At the r2SCAN level, a germanium-on-arsenic substitution in luzonite Ga₀.₇₅Al₀.₂₅As (an ordered alloy) shows a unpaired electrons (charge 0) of 1, a unpaired electrons (charge -1) of 0.0 and a local moment on the Ge atom (charge 0, in its PAW sphere) of 0.16 μB. At the LAK on r2SCAN geometries level, an O atom (neighbours Ga at 1.86 Å (which has 4 O), In at 2.05 Å (4 O), In at 2.37 Å (6 O); 2.42 Å from the defect) at an O vacancy (charge 0; the missing O was bonded to 2 In and 1 Ga; nearest metals In at 1.6 Å, Ga at 1.6 Å, In at 2.3 Å, In at 3.2 Å and Ga at 3.5 Å) in amorphous indium-gallium oxide (3:1 In:Ga) (remark: such values missed their lab check; a learned potential made the glass) shows a quadrupole coupling C_Q of ¹⁷O of 4.91 MHz and a field-gradient asymmetry η of 0.32. According to r2SCAN+rVV10, a platinum-on-zinc substitution in ZnTe has a distance from the Pt atom to its nearest neighbour, Te (charge -1) of 2.62 Å, a displacement of the Pt atom from the lattice site (charge -1) of 0.10 Å, a distance from the Pt atom to its nearest neighbour, Te (charge -2) of 2.58 Å and a displacement of the Pt atom from the lattice site (charge -2) of 0.02 Å. According to rev-vdW-DF2, the band of the torsion of OH bonded to Si (mixed with the bend of OH bonded to Si and Ta; torsion of OH bonded to Ta; the lower in wavenumber of 2 such; 2 modes per cell) at the reacting site before the step Ta-O-H* + HfCl4 → Ta-O-HfCl3* + HCl (earlier: TaCl5 binds at O-H and loses Cl as HCl, then H2O replaces the grafted group's Cl with OH, releasing HCl (four times)) on hydroxylated (101) face of α-cristobalite SiO₂ with 4.9 OH nm⁻² present as single silanols (1.6 nm² cell) (remark: such values missed their lab check in r2SCAN+rVV10; less sure, as it couples to atoms that were held) has a harmonic wavenumber (intensity-weighted mean) of 570 cm-1. At the HSE06 level, Sr on Zr's site in monoclinic ZrO2 [P21/c] (net spin 0 μB at charge 0 and 1 μB at charge -1, in a metastable form at charge -1) (remark: one charge is never the lowest (negative U)) shows a mass-weighted displacement ΔQ between the charge states (0/-1) of 7.18 amu^½ Å and a largest displacement of an atom between the charge states (0/-1) of 1.37 Å. According to HSE06, an aluminum-on-boron substitution next to a beryllium-on-boron substitution in hexagonal BN (at the measured lattice, charge +1, spin 1, about C1 symmetry, nucleus: N with 2 B at 1.42 to 1.44 Å and 1 Al at 1.78 Å, 2.83 Å from the atom with the most spin) has a net p spin on the atom (in its PAW sphere) of 0.144 electrons. According to harmonic transition-state theory on rev-vdW-DF2, the reaction Ru(acac)2(CO)2* → Ru(acac)2(CO)* + CO* on Ru(10-15) precovered with 1.2 acac per nm² (1.69 nm² cell, acac: acetylacetonate) (remark: this method missed its lab check on clean surfaces' barriers; any barrier to entering the layer is left out; may be too fast, as any rise to the separated fragments isn't counted) has a log10 of the reaction probability per collision from the gas (300 °C, if the layer doesn't block it) of 0.0. At the HSE06 on r2SCAN geometries level, a Zn atom (bonded to 4 O at 1.94 to 2.06 Å) in amorphous indium-zinc oxide (2:1 In:Zn) (defect-free, quenched sample 8) (remark: such values missed their lab check; a learned potential made the glass; the sign means little, as η is near 1) shows a quadrupole coupling C_Q of ⁶⁷Zn of 17.0 MHz. At the HSE06 level, a boron-on-aluminum substitution next to a carbon-on-nitrogen substitution in AlN (charge 0, spin 1/2, about C1 symmetry, nucleus: N with 4 Al at 1.87 to 1.90 Å, 3.04 Å from the atom with the most spin) shows a net p spin on the atom (in its PAW sphere) of 0.036 electrons. At the r2SCAN level, a silicon-on-hafnium antisite defect next to a silicon-on-hafnium antisite defect in HfSiO₄ [I4₁/amd] (charge -2) (remark: such values missed their lab check; the frozen core may make Si's shifts 10 to 20% too large) shows an initial-state Si 2p binding-energy shift from the perfect crystal (one atom 0.7 Å from the defect's centre) of -0.04 eV, an initial-state Si 2p binding-energy shift from the perfect crystal (one atom 2.1 Å from the defect's centre) of -0.33 eV, an initial-state Si 2p binding-energy shift from the perfect crystal (one atom 3.9 Å from the defect's centre) of -1.06 eV and an initial-state Si 2p binding-energy shift from the perfect crystal (one atom 4.3 Å from the defect's centre) of -1.14 eV. At the RPBE//rev-vdW-DF2 level, the dissociation of adsorbed SiH₃CH₃ into adsorbed SiH₂CH₃ and adsorbed H on the Si-terminated (011) surface of IrSi (b < a < c setting) precovered with 5.1 F per nm² (1.57 nm² cell) (remark: not checked against measurements; it may split as it lands) shows a reaction energy (each species adsorbed separately) of -1.33 eV. At the PBEsol level, polar orthorhombic (Pca21) Hf0.5Zr0.5O2 with Lu on 6.25% of the cation sites and compensating vacancies on 1.56% of the O sites ((001) film at -2% biaxial strain, one quasi-random Hf15Zr15Lu2O63 cell, lowest unconstrained path found for polarization reversal in 32 formula units) (remark: not checked against measurements; the path passes a structure below both polar states) shows a switching barrier of 27.2 meV per formula unit. At the r2SCAN ΔSCF on r2SCAN+rVV10 geometries level, a C atom (in a molecule with no bond to the surface; bonded to 2 H and 2 C; one of 2 alike) of intact adsorbed 3-hexyne on am-HfO₂ with a surface OH concentration of 6.7 per nm² (coverage 0.84 per nm²) (remark: not checked against measurements; one small patch, and a learned potential made the glass) shows a core-level C 1s binding-energy shift (relative to C bonded to 2 H and 2 C in gaseous hexyne) of -1.12 eV, an initial-state part of the C 1s shift (relative to C bonded to 2 H and 2 C in gaseous hexyne) of 0.05 eV and a final-state (screening) part of the C 1s shift (relative to C bonded to 2 H and 2 C in gaseous hexyne) of -1.17 eV. According to r2SCAN+rVV10, the reaction O-H* + In(NMe2)3 → O-In(NMe2)2* + HNMe2 (first ligand exchange) on hydroxylated α-Al2O3(0001), with 15.3 bridging OH per nm² (1.37 nm² cell) (remark: this method missed its lab check on barriers; a barrierless path may exist) has an activation barrier (from the adsorbed state) of 0.41 eV, a transition-state energy (relative to the separated reactants) of -2.02 eV, a reverse barrier (from the adsorbed products) of 0.67 eV and an overall barrier (largest rise from any state to a later one, desorption included) of 1.01 eV. At the PBEsol on HSE06 geometries level, a manganese-on-titanium substitution in rutile TiO₂ [P4₂/mnm] (charge 0, spin 3/2, about D2h symmetry, nucleus: Mn with 6 O at 1.90 to 1.93 Å, part of the defect and with the most spin) (remark: transition-metal guests' couplings missed their lab check; the orbital term is left out, and may be large) shows an isotropic ⁵⁵Mn hyperfine coupling a of -118 MHz and an axial ⁵⁵Mn hyperfine coupling b (A∥ = a + 2b) of 2.43 MHz. According to r2SCAN+rVV10, initially bare InP(110), after adsorbing 5.4 Br per nm² (1.47 nm² cell) (remark: a rebuilt layer, which a real surface needn't reach; this method missed its lab check on level shifts) has a shift of the vacuum level from the unmodified surface (against the potential deep in the slab) of 1.27 eV. According to PBEsol on HSE06 geometries, ruthenium on a lattice site in diamond (C) (charge -1, spin 1/2, about C3v symmetry, nucleus: C with 4 C at 1.52 to 1.55 Å, 4.03 Å from the atom with the most spin, mean of 3 alike) has an isotropic ¹³C hyperfine coupling a of 18.0 MHz, an axial ¹³C hyperfine coupling b (A∥ = a + 2b) of 1.02 MHz and a net spin on the atom (in its Voronoi cell) of 0.010 electrons. According to r2SCAN, a nitrogen-on-oxygen substitution next to a zinc-on-tin substitution in rutile SnO₂ (in its lowest form at each charge) (remark: the supercell may bias an open shell's anisotropy; not checked against measurements) has a slope of the formation energy with tensile biaxial strain in the (001) plane (charge +2, Fermi level at the valence band top) of -92 meV/%, a slope of the formation energy with tensile strain under uniaxial stress along [100] (charge +2, Fermi level at the valence band top, minimum over orientations) of -29 meV/% and a slope of the formation energy with tensile strain under uniaxial stress along [100] (charge +2, Fermi level at the valence band top, maximum over orientations) of -8 meV/%. According to DD-r2SCAN + one-dimensional multiphonon theory with HSE06 coupling, aluminum on a lattice site next to interstitial silicon in Si (net spin 1 μB at charge +2 and 0 μB at charge +1) (remark: it has rearranged away from the named sites; other routes probably dominate; such values missed their lab check badly, and real capture can be far faster) has a direct multiphonon capture cross-section at 300 K (hole capture at charge +1) of 1.9e-24 cm². At the r2SCAN+rVV10//rev-vdW-DF2 level, the dissociation of adsorbed SiClI into adsorbed SiI and Cl on Mo/Si-terminated tetragonal MoSi₂(110) (remark: not checked against measurements) shows a reaction energy (each species adsorbed separately) of -0.25 eV. At the PBEsol ΔSCF on HSE06 geometries level, an In atom (bonded to 5 O at 2.00 to 2.28 Å; 3.6 Å from the defect's centre; 2.9 Å into the amorphous In3GaZn2O8 from the interface) at N on O's site with added H (charge +5; spin moment 1 μB; 1.8 Å into the amorphous In3GaZn2O8 from the interface) in a stack of amorphous HfO₂/amorphous In₃GaZn₂O₈ heterostructure (remark: atoms' shifts narrowly missed their lab check; one small model of the interface; includes a wider rearrangement of the stack; atoms move off their sites) shows an initial-state part of the In 3d shift (relative to the mean line inside the amorphous In3GaZn2O8 without the defect) of 0.63 eV and a final-state (screening) part of the In 3d shift (relative to the mean line inside the amorphous In3GaZn2O8 without the defect) of -0.09 eV. At the HSE06 level, monoclinic (P21/c) HfO2 with Y on 12.5% of the cation sites and Mo on 6.25% of the cation sites (stress-free, one quasi-random Hf26Y4Mo2O64 cell) shows a mean static permittivity (at fixed strain) of 19.1, a lowest principal static permittivity (at fixed strain) of 15.1, a middle principal static permittivity (at fixed strain) of 20.0 and a highest principal static permittivity (at fixed strain) of 22.3. According to harmonic transition-state theory on optB88-vdW//rev-vdW-DF2, the reaction Ti(CH3)2Cp2* → Ti(cyclo[CCHCHCHCH])(CH3)2(Cp)* + H* on Si/Ti-terminated C54-TiSi2(131) (axes a < b < c) (remark: the same calculation in rev-vdW-DF2 missed its lab check on barriers; an adsorbate's ring lies on the surface, and has nearly left its metal) has a log10 of the backward rate constant in s⁻¹ (300 °C, per site at unit coverages) of 5.8. At the ωB97M-V/C-PCM//B3LYP-D4 level, the aqueous cleavage of the Ge-Ge bond of GeH(GeH3)2-GeH3 (a cluster model of germanium) by HF2⁻ with NH4⁺ (3 further explicit waters, etchant at 1 mol/L, its parts already together, direct path with no adduct) (remark: this method missed its lab check) shows a Gibbs energy of the reactant complex relative to the separated reactants (25 °C) of 49.4 kJ/mol, a Gibbs energy of the intermediate relative to the separated reactants (with the bond broken and a new group on the center, 25 °C) of 161.1 kJ/mol and a Gibbs energy of the product complex relative to the separated reactants (25 °C) of 59.9 kJ/mol.